Simulation summary

LDA gives Pd substituting for Cu in AgCu2PS4 in Pmn21 (12.5% Pd) (remark: doubtful) a total spin magnetic moment of the cell of 0.280 Bohr magnetons and a largest local spin magnetic moment μ<sub>spin</sub> of 0.116 Bohr magnetons. PBEsol+SOC gives a vanadium substitutional on titanium in HfTiN<sub>2</sub>O in I4mm (1 in 5) (remark: doubtful: the moment doesn't fit the electron count, so bands are partly filled on this k-mesh) a total spin magnetic moment of the cell of 0.778 Bohr magnetons, a largest local spin magnetic moment μ<sub>spin</sub> of 0.629 Bohr magnetons and a maximum magnitude of the site-projected orbital moment of 0.014 Bohr magnetons. rVV10 gives a chromium substitutional on tin (site 2 of 2) in Hf<sub>3</sub>Sn<sub>2</sub>S<sub>5</sub>Se<sub>5</sub> in P3m1 (1 in 6) a total spin magnetic moment of the cell of 2.035 Bohr magnetons and a largest local spin magnetic moment μ<sub>spin</sub> of 2.296 Bohr magnetons. rMGGAC gives a neutral bromine vacancy in Al<sub>2</sub>S<sub>2</sub>ClBr in Cm (36-atom cell) a total spin magnetic moment of the cell of 1.007 Bohr magnetons and a largest local spin magnetic moment μ<sub>spin</sub> of 0.247 Bohr magnetons. PBEsol predicts that neutral lithium in an interstitial position in K<sub>2</sub>SrSnCl<sub>6</sub> in R3 (30-atom cell) has a total spin magnetic moment of the cell of 0.993 Bohr magnetons and a largest local spin magnetic moment μ<sub>spin</sub> of 0.335 Bohr magnetons. PBEsol predicts that Pb substituting for Ga in ScAg2GaS4 in I-4 (1 in 5) has a total spin magnetic moment of the cell of 0.995 Bohr magnetons and a largest local spin magnetic moment μ<sub>spin</sub> of 0.113 Bohr magnetons. PBEsol+SOC predicts that an iridium substitutional on silicon in orthorhombic MgSiN<sub>2</sub> (1 in 8) has a total spin magnetic moment of the cell of 0.973 Bohr magnetons, a largest local spin magnetic moment μ<sub>spin</sub> of 0.473 Bohr magnetons and a maximum magnitude of the site-projected orbital moment of 0.119 Bohr magnetons. HSE06 gives an antimony substitutional on selenium (3-fold site) in Ti<sub>4</sub>MnSe<sub>8</sub> in R-3m (1 in 16) a total spin magnetic moment of the cell of 10.56 Bohr magnetons and a largest local spin magnetic moment μ<sub>spin</sub> of 4.431 Bohr magnetons. r²SCAN predicts that Ta substituting for V in Cu3V2O8 in P21/c (1 in 4) (remark: not the ground state) has a total spin magnetic moment of the cell of 6 Bohr magnetons and a largest local spin magnetic moment μ<sub>spin</sub> of 0.686 Bohr magnetons. r²SCAN+rVV10 predicts that a silver substitutional on iron in K<sub>2</sub>FeGeTe<sub>4</sub> in I-42m (1 in 4) has a total spin magnetic moment of the cell of 13 Bohr magnetons and a largest local spin magnetic moment μ<sub>spin</sub> of 3.612 Bohr magnetons. AM05+SOC predicts that a phosphorus substitutional on tellurium (next to 5 La and 1 Te) in La<sub>3</sub>NTe<sub>3</sub> in C2/m (16.7% P) has a total spin magnetic moment of the cell of 0.993 Bohr magnetons, a largest local spin magnetic moment μ<sub>spin</sub> of 0.181 Bohr magnetons and a maximum magnitude of the site-projected orbital moment of 0.010 Bohr magnetons. LDA gives a neutral K interstitial in KMnSbI6 in P312 (27-atom cell) (remark: doubtful: the moment doesn't fit the electron count, so bands are partly filled on this k-mesh) a total spin magnetic moment of the cell of 14.48 Bohr magnetons and a largest local spin magnetic moment μ<sub>spin</sub> of 4.629 Bohr magnetons.